First-principles data

K2V8O21 in C2/m
functional: r2SCAN
NN V–O separation: 1.58 Å
NN K–O separation: 2.80 Å

Pb3WO6 in P21/c
functional: r²SCAN+rVV10
NN W–O separation: 1.78 Å
NN Pb–O separation: 2.22 Å

MnFeI₄ in #112
functional: r²SCAN+U+rVV10
NN Fe–I separation: 2.66 Å
NN Mn–I separation: 2.72 Å

YAgGa2 in Pnma
functional: r2SCAN
smallest gallium–gallium separation d_min: 2.63 Å
NN Ag–Ga separation: 2.69 Å
NN Y–Ga separation: 2.97 Å